First-principles data

orthorhombic Ga$_2$AlP$_3$ (Pmm2); r2SCAN; ΔE$_f$ -0.60 eV/atom
tetragonal WRu$_2$Ni (P4/mmm); r2SCAN+rVV10; DOS within ~0.2 eV of E$_F$ 0.514 states/eV per atom; mean Fermi speed 5.080 10⁵ m/s
hexagonal SrPdAg$_4$ (P-6m2); SCAN+rVV10; ΔE$_f$ -0.27 eV/atom
monoclinic Hf$_2$NiS$_4$ (Cm); MACE-MPA-0+D3(BJ) (machine-learned potential); elastic-constant Debye temperature T$_D$ 319.7 K